Calculated properties

the gas-phase reaction Sc(OAc)3 → Sc(OAc)2 + OAc by a collision-limit estimate on ωB97M-V//PBE0-D3(BJ) (remark: not checked against measurements) → maximum possible log10 k∞ at 200 °C, k∞ in s⁻¹ -41.6, maximum possible log10 k∞ at 300 °C, k∞ in s⁻¹ -30.8, maximum possible log10 k∞ at 400 °C, k∞ in s⁻¹ -23.2
gas-phase reaction W(CO)5(NCMe) → W(CO)4(NCMe) + CO, NCMe: acetonitrile by a collision-limit estimate on ωB97M(2)//PBE0-D3(BJ) (remark: not checked against measurements) → maximum possible log10 k∞ at 200 °C, k∞ in s⁻¹ -0.6, maximum possible log10 k∞ at 300 °C, k∞ in s⁻¹ 2.8, maximum possible log10 k∞ at 400 °C, k∞ in s⁻¹ 5.3
gas-phase reaction Ru(PhEt)(C4H6) → Ru(PhEt) + butadiene, C4H6: butadiene, PhEt: ethylbenzene by a collision-limit estimate on CCSD(T)//PBE0-D3(BJ) (remark: not checked against measurements) → maximum possible log10 k∞ at 200 °C, k∞ in s⁻¹ -20.3, maximum possible log10 k∞ at 300 °C, k∞ in s⁻¹ -13.1, maximum possible log10 k∞ at 400 °C, k∞ in s⁻¹ -8.1
the gas-phase reaction NH2Cl → NH2 + Cl by a collision-limit estimate on PBE0-D3(BJ) (remark: not checked against measurements) → maximum possible log10 k∞ at 200 °C, k∞ in s⁻¹ -11.7, maximum possible log10 k∞ at 300 °C, k∞ in s⁻¹ -6.8, maximum possible log10 k∞ at 400 °C, k∞ in s⁻¹ -3.3
gas-phase reaction ZnMe(CH2Ph) → ZnMe + CH2Ph by a collision-limit estimate on ωB97M-V//PBE0-D3(BJ) (remark: not checked against measurements) → maximum possible log10 k∞ at 200 °C, k∞ in s⁻¹ -10.2, maximum possible log10 k∞ at 300 °C, k∞ in s⁻¹ -5.2, maximum possible log10 k∞ at 400 °C, k∞ in s⁻¹ -1.7
gas-phase reaction [ZnCl(SMe)]2 → 2 ZnCl(SMe) by a collision-limit estimate on CCSD(T)//PBE0-D3(BJ) (remark: not checked against measurements) → maximum possible log10 k∞ at 200 °C, k∞ in s⁻¹ 4.3, maximum possible log10 k∞ at 300 °C, k∞ in s⁻¹ 6.9, maximum possible log10 k∞ at 400 °C, k∞ in s⁻¹ 8.8
gas-phase reaction Zr(NMe2)3(OH) → Zr(NMe2)2(OH) + NMe2 by a collision-limit estimate on CCSD(T)//PBE0-D3(BJ) (remark: not checked against measurements) → maximum possible log10 k∞ at 200 °C, k∞ in s⁻¹ -21.9, maximum possible log10 k∞ at 300 °C, k∞ in s⁻¹ -14.8, maximum possible log10 k∞ at 400 °C, k∞ in s⁻¹ -9.8
gas-phase reaction BMeF2 → BMeF + F by a collision-limit estimate on PBE0-D3(BJ) (remark: not checked against measurements) → maximum possible log10 k∞ at 200 °C, k∞ in s⁻¹ -59.7, maximum possible log10 k∞ at 300 °C, k∞ in s⁻¹ -46.2, maximum possible log10 k∞ at 400 °C, k∞ in s⁻¹ -36.7
gas-phase reaction Si(NMe2)3(acac) → Si(NMe2)3 + acac, acac: acetylacetonato by a collision-limit estimate on ωB97M-V//PBE0-D3(BJ) (remark: not checked against measurements) → maximum possible log10 k∞ at 200 °C, k∞ in s⁻¹ -26.6, maximum possible log10 k∞ at 300 °C, k∞ in s⁻¹ -18.3, maximum possible log10 k∞ at 400 °C, k∞ in s⁻¹ -12.4
gas-phase reaction BiMe2(OSiMe3) → BiMe2 + OSiMe3 by a collision-limit estimate on ωB97M-V//PBE0-D3(BJ) (remark: not checked against measurements) → maximum possible log10 k∞ at 200 °C, k∞ in s⁻¹ -16.2, maximum possible log10 k∞ at 300 °C, k∞ in s⁻¹ -10.1, maximum possible log10 k∞ at 400 °C, k∞ in s⁻¹ -5.7
gas-phase reaction SiCl3(NEtMe) → SiCl2(NEtMe) + Cl by a collision-limit estimate on ωB97M(2)//PBE0-D3(BJ) (remark: not checked against measurements) → maximum possible log10 k∞ at 200 °C, k∞ in s⁻¹ -33.9, maximum possible log10 k∞ at 300 °C, k∞ in s⁻¹ -25.0, maximum possible log10 k∞ at 400 °C, k∞ in s⁻¹ -18.7
the gas-phase reaction Rh(allyl)(C2H4)2 → Rh(C2H4)2 + allyl by a collision-limit estimate on CCSD(T)//PBE0-D3(BJ) (remark: not checked against measurements; the program warned about an electronic state) → maximum possible log10 k∞ at 200 °C, k∞ in s⁻¹ -11.8, maximum possible log10 k∞ at 300 °C, k∞ in s⁻¹ -6.3, maximum possible log10 k∞ at 400 °C, k∞ in s⁻¹ -2.5
gas-phase reaction InMe2I → InMeI + Me by a collision-limit estimate on ωB97M-V//PBE0-D3(BJ) (remark: not checked against measurements) → maximum possible log10 k∞ at 200 °C, k∞ in s⁻¹ -10.6, maximum possible log10 k∞ at 300 °C, k∞ in s⁻¹ -5.6, maximum possible log10 k∞ at 400 °C, k∞ in s⁻¹ -2.0
the gas-phase reaction ZnMe(NMe2) → ZnMe + NMe2 by a collision-limit estimate on PBE0-D3(BJ) (remark: not checked against measurements) → maximum possible log10 k∞ at 200 °C, k∞ in s⁻¹ -11.7, maximum possible log10 k∞ at 300 °C, k∞ in s⁻¹ -6.4, maximum possible log10 k∞ at 400 °C, k∞ in s⁻¹ -2.8
the gas-phase reaction Cu(NEt2) → Cu + NEt2 by a collision-limit estimate on ωB97M(2)//PBE0-D3(BJ) (remark: not checked against measurements) → maximum possible log10 k∞ at 200 °C, k∞ in s⁻¹ -6.5, maximum possible log10 k∞ at 300 °C, k∞ in s⁻¹ -2.5, maximum possible log10 k∞ at 400 °C, k∞ in s⁻¹ 0.3
gas-phase reaction TiCl3(Me-amd) → TiCl3 + Me-amd, Me-amd: N,N'-dimethylacetamidinato by a collision-limit estimate on ωB97M(2)//PBE0-D3(BJ) (remark: not checked against measurements) → maximum possible log10 k∞ at 200 °C, k∞ in s⁻¹ -20.4, maximum possible log10 k∞ at 300 °C, k∞ in s⁻¹ -13.5, maximum possible log10 k∞ at 400 °C, k∞ in s⁻¹ -8.7
gas-phase reaction VCl3(SMe) → VCl3 + SMe by a collision-limit estimate on PBE0-D3(BJ) (remark: not checked against measurements) → maximum possible log10 k∞ at 200 °C, k∞ in s⁻¹ -5.2, maximum possible log10 k∞ at 300 °C, k∞ in s⁻¹ -1.1, maximum possible log10 k∞ at 400 °C, k∞ in s⁻¹ 1.8
gas-phase reaction GeCl3(OtBu) → GeCl2(OtBu) + Cl by a collision-limit estimate on PBE0-D3(BJ) (remark: not checked against measurements) → maximum possible log10 k∞ at 200 °C, k∞ in s⁻¹ -23.5, maximum possible log10 k∞ at 300 °C, k∞ in s⁻¹ -16.4, maximum possible log10 k∞ at 400 °C, k∞ in s⁻¹ -11.4
gas-phase reaction ZrCl3(NMe2) → ZrCl2(NMe2) + Cl by a collision-limit estimate on CCSD(T)//PBE0-D3(BJ) (remark: not checked against measurements) → maximum possible log10 k∞ at 200 °C, k∞ in s⁻¹ -36.4, maximum possible log10 k∞ at 300 °C, k∞ in s⁻¹ -27.1, maximum possible log10 k∞ at 400 °C, k∞ in s⁻¹ -20.6
gas-phase reaction InBr3(OH2) → InBr3 + H2O by a collision-limit estimate on CCSD(T)//PBE0-D3(BJ) (remark: not checked against measurements) → maximum possible log10 k∞ at 200 °C, k∞ in s⁻¹ 8.7, maximum possible log10 k∞ at 300 °C, k∞ in s⁻¹ 10.0, maximum possible log10 k∞ at 400 °C, k∞ in s⁻¹ 10.9
gas-phase reaction NbOCl3 → NbOCl2 + Cl by a collision-limit estimate on ωB97M(2)//PBE0-D3(BJ) (remark: not checked against measurements) → maximum possible log10 k∞ at 200 °C, k∞ in s⁻¹ -30.2, maximum possible log10 k∞ at 300 °C, k∞ in s⁻¹ -21.9, maximum possible log10 k∞ at 400 °C, k∞ in s⁻¹ -16.1
gas-phase reaction BCpCl2 → BCpCl + Cl by a collision-limit estimate on PBE0-D3(BJ) (remark: not checked against measurements) → maximum possible log10 k∞ at 200 °C, k∞ in s⁻¹ -34.8, maximum possible log10 k∞ at 300 °C, k∞ in s⁻¹ -25.8, maximum possible log10 k∞ at 400 °C, k∞ in s⁻¹ -19.4
gas-phase reaction [ZnMe(OMe)]2 → 2 ZnMe(OMe) by a collision-limit estimate on r2SCAN-D4//PBE0-D3(BJ) (remark: not checked against measurements) → maximum possible log10 k∞ at 200 °C, k∞ in s⁻¹ 1.2, maximum possible log10 k∞ at 300 °C, k∞ in s⁻¹ 4.1, maximum possible log10 k∞ at 400 °C, k∞ in s⁻¹ 6.2
gas-phase reaction SnMe3(OEt) → SnMe3 + OEt by a collision-limit estimate on ωB97M(2)//PBE0-D3(BJ) (remark: not checked against measurements) → maximum possible log10 k∞ at 200 °C, k∞ in s⁻¹ -19.2, maximum possible log10 k∞ at 300 °C, k∞ in s⁻¹ -12.4, maximum possible log10 k∞ at 400 °C, k∞ in s⁻¹ -7.7
the gas-phase reaction Pt(C5Me5)Me3 → PtMe3 + C5Me5 by a collision-limit estimate on CCSD(T)//PBE0-D3(BJ) (remark: not checked against measurements) → maximum possible log10 k∞ at 200 °C, k∞ in s⁻¹ -15.4, maximum possible log10 k∞ at 300 °C, k∞ in s⁻¹ -9.0, maximum possible log10 k∞ at 400 °C, k∞ in s⁻¹ -4.5
gas-phase reaction SiCl(NMe2)3 → Si(NMe2)3 + Cl by a collision-limit estimate on ωB97M-V//PBE0-D3(BJ) (remark: not checked against measurements) → maximum possible log10 k∞ at 200 °C, k∞ in s⁻¹ -38.8, maximum possible log10 k∞ at 300 °C, k∞ in s⁻¹ -29.0, maximum possible log10 k∞ at 400 °C, k∞ in s⁻¹ -22.2
gas-phase reaction Mo(OtBu)6 → Mo(OtBu)5 + OtBu by a collision-limit estimate on ωB97M-V//PBE0-D3(BJ) (remark: not checked against measurements) → maximum possible log10 k∞ at 200 °C, k∞ in s⁻¹ 1.3, maximum possible log10 k∞ at 300 °C, k∞ in s⁻¹ 4.8, maximum possible log10 k∞ at 400 °C, k∞ in s⁻¹ 7.2
the gas-phase reaction Zr(OMe)4(OH2) → Zr(OMe)4 + H2O by a collision-limit estimate on CCSD(T)//PBE0-D3(BJ) (remark: not checked against measurements) → maximum possible log10 k∞ at 200 °C, k∞ in s⁻¹ 12.2, maximum possible log10 k∞ at 300 °C, k∞ in s⁻¹ 12.9
gas-phase reaction SiMe3(OtBu) → SiMe2(OtBu) + Me by a collision-limit estimate on ωB97M-V//PBE0-D3(BJ) (remark: not checked against measurements) → maximum possible log10 k∞ at 200 °C, k∞ in s⁻¹ -25.0, maximum possible log10 k∞ at 300 °C, k∞ in s⁻¹ -17.4, maximum possible log10 k∞ at 400 °C, k∞ in s⁻¹ -12.1
gas-phase reaction W(CO)5(PH3) → W(CO)5 + PH3 by a collision-limit estimate on ωB97M-V//PBE0-D3(BJ) (remark: not checked against measurements) → maximum possible log10 k∞ at 200 °C, k∞ in s⁻¹ 0.3, maximum possible log10 k∞ at 300 °C, k∞ in s⁻¹ 3.4, maximum possible log10 k∞ at 400 °C, k∞ in s⁻¹ 5.6
the gas-phase reaction InH2(NHtBu) → InH2 + NHtBu by a collision-limit estimate on ωB97M(2)//PBE0-D3(BJ) (remark: not checked against measurements) → maximum possible log10 k∞ at 200 °C, k∞ in s⁻¹ -15.0, maximum possible log10 k∞ at 300 °C, k∞ in s⁻¹ -9.1, maximum possible log10 k∞ at 400 °C, k∞ in s⁻¹ -5.0
gas-phase reaction Cr(CO)5(NH3) → Cr(CO)5 + NH3 by a collision-limit estimate on r2SCAN-D4//PBE0-D3(BJ) (remark: not checked against measurements) → maximum possible log10 k∞ at 200 °C, k∞ in s⁻¹ 4.0, maximum possible log10 k∞ at 300 °C, k∞ in s⁻¹ 6.4, maximum possible log10 k∞ at 400 °C, k∞ in s⁻¹ 8.1